## bare Rh(111) slab, adsorbed product of the step ZnEt2 → ZnEt* + Et*, adsorbate coverage of 1.01 per nm²
r²SCAN on r²SCAN+rVV10 geometries results
remark: the product may have lower forms
work function with the adsorbate: 4.71 eV

## clean NiAl(110) surface, reacted H2Se (split into Se (on Al and Ni) and 2 × H (on Ni)), adsorbate coverage of 1.08 per nm²
r²SCAN on r²SCAN+rVV10 geometries results
remark: other products may be lower
work function with the adsorbate: 4.75 eV

## TiN(111) slab capped by a complete O plane in place of the next N plane, with one O–H bond per three capping O atoms, adsorbed atomic O, adsorbate coverage of 1.08 per nm²
r²SCAN on r²SCAN+rVV10 geometries results
remark: an idealized termination; a bond of the surface opens
work function with the adsorbate: 3.68 eV

## bare Mo(110) slab, reacted hexafluorobutadiene (split into C4F4 (on Mo) and 2 × F (on Mo)), adsorbate coverage of 0.89 per nm²
r²SCAN on r²SCAN+rVV10 geometries results
remark: other products may be lower
work function with the adsorbate: 5.14 eV

## bare NiSi(010), in the setting Pnma, whose b is the shortest axis, reacted O2 (split into 2 × O (on Si)), coverage 0.89 per nm²
r²SCAN on r²SCAN+rVV10 geometries results
remark: the thin slab distorts; the surface is metastable, as it has a lower form; other products may be lower
work function with the adsorbate: 5.05 eV

## (2×2)-O/Ru(0001) (0.25 ML, hcp hollow), adsorbed atomic Cl, adsorbate coverage of 0.99 per nm²
r²SCAN on r²SCAN+rVV10 geometries results
work function with the adsorbate: 5.16 eV

## bare Ir(111), adsorbed product of the step Pt(MeCp)Me3 → C9H15Pt* + H* (Pt(MeCp)Me3 dissociates at a C-H bond of the ring's methyl), coverage 0.98 per nm²
r²SCAN on r²SCAN+rVV10 geometries results
remark: the product may have lower forms
work function with the adsorbate: 3.67 eV

## adsorbate-free (111) surface of CoSi2 with Si/Co/Si as its top three atomic layers, intact adsorbed OH, adsorbate coverage of 0.91 per nm²
r²SCAN on r²SCAN+rVV10 geometries results
work function with the adsorbate: 5.00 eV

## bare Cu(111) slab, intact adsorbed TaCl5, adsorbate coverage of 1.14 per nm²
r²SCAN on r²SCAN+rVV10 geometries results
work function with the adsorbate: 5.30 eV

## bare Co(0001), intact adsorbed EtSH, coverage 1.19 per nm²
r²SCAN on r²SCAN+rVV10 geometries results
remark: at best metastable, as a reacted form is lower
work function with the adsorbate: 3.66 eV

## bare Pt(111), adsorbed product of the step MoO2Cl2 → MoOCl2* + O*, coverage 0.94 per nm²
r²SCAN on r²SCAN+rVV10 geometries results
remark: the program warned about the relaxation's electronic state; the product may have lower forms
work function with the adsorbate: 5.82 eV

## clean RuAl(110) surface, reacted trisilylamine (split into H4NSi3 (on Al and Ru) and 5 × H (on Ru)), adsorbate coverage of 1.00 per nm²
r²SCAN on r²SCAN+rVV10 geometries results
remark: other products may be lower
work function with the adsorbate: 5.09 eV

## bare W(110), reacted Mo(NMe2)4 (split into C8H22MoN4 (on W) and 2 × H (on W)), coverage 0.88 per nm²
r²SCAN on r²SCAN+rVV10 geometries results
remark: other products may be lower
work function with the adsorbate: 3.58 eV

## bare, unpassivated (001) surface of the C54 polymorph of TiSi2, intact adsorbed SiF4, adsorbate coverage of 0.64 per nm²
r²SCAN on r²SCAN+rVV10 geometries results
remark: the thin slab distorts; the surface is metastable, as it has a lower form; a bond of the surface opens
work function with the adsorbate: 4.40 eV

## clean, distorted cubic TaN(100) surface, reacted MoF6 (split into F5Mo (on N and Ta) and F (on Ta)), adsorbate coverage of 0.65 per nm²
r²SCAN on r²SCAN+rVV10 geometries results
remark: the thin slab distorts; the surface is metastable, as it has a lower form; other products may be lower
work function with the adsorbate: 4.72 eV

## bare Al(111) slab, reacted SiCl4 (split into Cl3Si (on Al) and Cl (on Al)), adsorbate coverage of 0.91 per nm²
r²SCAN on r²SCAN+rVV10 geometries results
remark: other products may be lower
work function with the adsorbate: 4.91 eV